BF4NO (space group #62); r2SCAN+rVV10; shear modulus G 8 GPa; Young modulus 22 GPa
TbGaF4 (space group Cm); r2SCAN meta-GGA; shear modulus G 20 GPa; Young modulus 53 GPa